DFT results

formula & case & method & remark & result \\
\hline
Al(N(CH3)2)2(iPr-amd) adsorbed on Al-terminated Ni2Al3(10-11) & iPr-amd: N,N'-diisopropylacetamidinate & rev-vdW-DF2 & - & ΔZPE of adsorption 0.09 eV; total net Bader charge summed over the adsorbate atoms -0.75 e; adsorbate-induced work function change, one adsorbate per 1.93 nm² -0.93 eV; highest harmonic vibrational frequency of the adsorbate 3064 cm⁻¹ \\
organosilicate glass (SiCOH) with one methyl group to three Si (modelled as Si30C10O55H30) & reaction Si-O + CH3OH → Si-OCH3 + H-O of one molecule with one Si-O bond, at one 1.6 Å bond picked as typical, with the attacked Si bonded to 4 O, and the leaving O to 2 Si at an angle of 147° to the bond, at the transition state & r2SCAN+rVV10 & the glass is a bond-switching model; leaves out any barrier to the bond's final parting & ν_imag (rest of the glass frozen) 611 cm⁻¹; separation between the Si under attack and the departing O 1.91 Å; d(Si–O) between the attacked atom and the O from the molecule 1.79 Å; r(O_mol···H_transferred) 1.26 Å; O(leaving)–H(transferred) distance 1.15 Å \\
the gas-phase dissociative ionization e⁻ + V(NCO)4 → V(NCO)3 + NCO⁺ + 2 e⁻ & - & B2GP-PLYP-D3(BJ)//ωB97X-D3(BJ) & not checked against measurements; a structure keeps a stray imaginary mode & thermodynamic energy threshold E_thr at 0 K 15.29 eV \\
the reaction TiF4* → TiF3* + F* on Al-terminated γ-TiAl(110) precovered with 8.8 H per nm² & 1.37 nm² cell & rev-vdW-DF2 & this method missed its lab check on clean surfaces' barriers & E_a from the adsorbed reactant 1.17 eV; transition-state level on the energy profile, with the gas-phase reactant as zero -1.34 eV; ΔE_TS relative to the clean surface (gas-phase reference for both) 0.10 eV \\
protonolysis reaction Pt(CH3)2(CO)2(g) + HCOOH(g) → Pt(HCOO)(CH3)(CO)2(g) + CH4(g) & - & ωB97X-D3(BJ) & - & activation entropy at 298 K and 1 bar relative to the separated reactants on the singlet surface -170.8 J/(mol K); ΔZPE‡ (singlet, relative to separated reactants) -9.0 kJ mol⁻¹ \\
the aqueous cleavage of the Si-N bond of Si(NH2)3-NH2 (a cluster model of silicon nitride) by acid hydrolysis with H3O⁺ & 6 further explicit waters, etchant at 1 mol/L, associative path & ωB97M-V/SMD//B3LYP-D4 & this method missed its lab check & electronic energy of INT3 (adduct) relative to the separated reactants -170.7 kJ mol⁻¹; E_elec rel. to isolated reactants (TS4, Si-N breaking) -111.6 kJ mol⁻¹; electronic energy of the post-reactive complex measured from the reactants at infinite separation -233.9 kJ mol⁻¹ \\
In-Ga-Zn oxide (amorphous, 2:2:1 metal atomic ratio) & O atom (bonded to 2 In, 1 Ga and 1 Zn; 2.64 Å from the defect) at interstitial H (charge +1; as a hydroxyl; nearest metals In at 2.7 Å, Zn at 2.9 Å, In at 3.0 Å, Zn at 3.0 Å and In at 3.0 Å) & LAK on r2SCAN geometries & such values missed their lab check; a learned potential made the glass; includes a lasting rearrangement of the glass; the sign means little, as η is near 1 & electric quadrupole coupling constant C_Q of the O-17 nucleus 1.88 MHz \\
one-electron, one-H⁺ reduction of [TiOCl2(H2O)3] to [TiCl2(OH)(H2O)3] in aqueous solution & - & r2SCAN-D4/SMD//B3LYP-D4 with 12 explicit outer waters & the method's mean absolute error on like measurements is 0.30 V & standard reduction potential on the SHE scale -0.34 V \\